Simulation summary

ZrMo2O8 (zirconium molybdate) (C2/m, no. 12), Sc at the Zr position (ScZr), site fraction 1/4 / MS1 / total spin moment per cell: 1 μB / largest local magnetic moment (spin contribution): 0.095 μB
barium zirconium titanium oxide (Ba3ZrTi2O9) (P-3m1, no. 164), neutral interstitial F atom (F_i), 30-atom simulation cell / TASK / total spin moment per cell: 1 μB / largest local magnetic moment (spin contribution): 0.195 μB
calcium nickel nitride (Ca2NiN2) (I4/mmm, no. 139), Pd at the Ni position (PdNi), site fraction 1/6 / r2SCAN (remark: doubtful: two programs disagree under PBEsol) / total spin moment per cell: 2 μB
SbFeO2F2 (C2/c, no. 15), Hf at the Sb position (HfSb), site fraction 1/6 / PBEsol (remark: doubtful) / total spin moment per cell: 0.017 μB / largest local magnetic moment (spin contribution): 3.800 μB